DFT results

1. LaZrPd6 in P4/mmm, under uniaxial strain of +1.5% in the [100] direction, other dimensions fixed: HSE calculated energy gap 0.00 eV
2. CaCdCu4O6 in Pmm2, in the unit cell of SrCaCu4O6: GGA-PBEsol calculated energy gap 0.00 eV